OsTe2 (Pnnm) | r2SCAN | C44: 61.8 GPa | C55: 94.8 GPa | C66: 115 GPa
CsRb3Cd2Pb2 (Pm) | r2SCAN | C44: 9.8 GPa | C55: 7.9 GPa | C66: 6.1 GPa | C15: -2.6 GPa | C25: 2.9 GPa | C35: 1.2 GPa
La₃BeVS₇ (P6₃, hexagonal) | r2SCAN | C11: 98.0 GPa | C12: 44.2 GPa | C13: 40.4 GPa | C33: 90.1 GPa | C44: 34.5 GPa
C₁₀H₁₀N₂O₃ (P1̄, triclinic) | r²SCAN+rVV10 | C45: 1.8 GPa | C46: 0.9 GPa | C56: 2.1 GPa
La₂Ir₅B₄ (Fmmm, orthorhombic) | r2SCAN | C11: 446 GPa | C12: 121 GPa | C13: 120 GPa | C22: 336 GPa | C23: 145 GPa | C33: 420 GPa
Ba₉Zn₄N (I4/m, tetragonal) | r2SCAN | C16: -0.9 GPa
Nb₃WMo (C2/m, monoclinic) | r2SCAN | C44: 75.6 GPa | C55: 90.8 GPa | C66: 84.5 GPa | C15: 10.9 GPa | C25: -28.0 GPa | C35: 13.3 GPa
FeAl₃Si₂ (Pbcn, orthorhombic) | r2SCAN | C44: 77.1 GPa | C55: 77.2 GPa | C66: 85.9 GPa
K2Cd(SeO4)2·2H2O (P-1) | r2SCAN | C24: -0.4 GPa | C25: -1.4 GPa | C26: -1.3 GPa | C34: 3.6 GPa | C35: 2.3 GPa | C36: -11.0 GPa
SrHg₃ (P6₃/mmc, hexagonal) | r2SCAN | C11: 43.5 GPa | C12: 31.9 GPa | C13: 30.3 GPa | C33: 62.0 GPa | C44: 11.5 GPa
KEu₂CuS₆ (Fddd, orthorhombic) | r2SCAN | C44: 6.5 GPa | C55: 12.4 GPa | C66: 19.5 GPa
NdIr3B2 (P6/mmm) | r2SCAN | C11: 457 GPa | C12: 120 GPa | C13: 224 GPa | C33: 254 GPa | C44: 133 GPa
MnSeO₄ (manganese selenate) (Pmn2₁, orthorhombic) | r²SCAN+U | C44: 41.8 GPa | C55: 26.4 GPa | C66: 27.7 GPa
Tl2Ge2S5 (C2/c) | r²SCAN+rVV10 | C44: 8.2 GPa | C55: 9.7 GPa | C66: 16.2 GPa | C15: -3.5 GPa | C25: 1.0 GPa | C35: -2.6 GPa
Li₃SbS₄ (lithium thioantimonate) (I4̄2m, tetragonal) | r2SCAN | C11: 42.5 GPa | C12: 24.1 GPa | C13: 26.9 GPa | C33: 42.5 GPa | C44: 21.3 GPa | C66: 19.4 GPa
Cu2CoF8 (P-1) | r²SCAN+U+rVV10 | C24: 22.3 GPa | C25: 5.3 GPa | C26: 12.7 GPa | C34: 24.5 GPa | C35: 3.4 GPa | C36: 13.8 GPa